Simulation summary

compound  theory  remark  result
cleavage of hydrogen from surface-bound CH3NCH2, with CH2NCH2 and H both staying adsorbed, on Ni2Al3(10-11) terminated by aluminum  RPBE//rev-vdW-DF2  -  activation barrier from the adsorbed reactant 0.81 eV; energy of the transition state relative to the gas-phase reactant -0.95 eV
surface reaction cyclo[C(CH2CH3)(SiI2)CHCHCHCH]* → (EtCp)* + SiI2* over Ni/Si-terminated NiSi(010), axis setting b < a < c  r2SCAN+rVV10//rev-vdW-DF2  the same calculation in rev-vdW-DF2 missed its lab check; a lower path, on which other bonds change too, may exist; only an estimate, as no saddle converged  activation barrier from the adsorbed reactant 1.47 eV